Computed values

Crystal	Case	Theory	Remark	Result
otherwise bare GaP(110) surface	reaction C2H5* + H* → C2H6(g) (recombinative desorption) at two top atoms that face each other across a trough (Ga-C2H5 and P-H), 1.25 nm² cell	r2SCAN+rVV10	charges from the smooth valence density	Bader atomic charge on the reacting Ga centre at the saddle point 0.92 e; Bader atomic charge on the reacting P centre at the saddle point -0.74 e; Bader atomic charge on the reacting H centre at the saddle point 0.16 e; Bader atomic charge on the reacting C centre at the saddle point -0.36 e
otherwise adsorbate-free GaSb(110) surface	reaction AsH2* → AsH* + H* (decomposition of an adsorbed fragment; the group's H moves to a surface Sb atom that is three or more bonds from its site, and its As atom bonds to a surface Ga atom that is two bonds from its site) at two bonded surface atoms (Ga-AsH2 and Sb-H), 1.58 nm² cell	r2SCAN+rVV10	the surface rearranged as it relaxed	Bader net atomic charge on the reacting Ga atom, transition state 0.45 e; Bader net atomic charge on the reacting Sb atom, transition state -0.15 e; Bader net atomic charge on the reacting As atom, transition state -0.18 e; Bader net atomic charge on the reacting H atom, transition state -0.13 e